orthorhombic ordered Mg2.5Cd2.5Y (Pmmm), (1,1) superlattice by vdW-DF2 → density of states within about 0.4 eV of the Fermi level 0.536 states/eV per atom
tetragonal YNi2SiGe (P4/nmm), (1,1) superlattice by HSE12s → density of states within about 0.4 eV of the Fermi level 0.369 states/eV per atom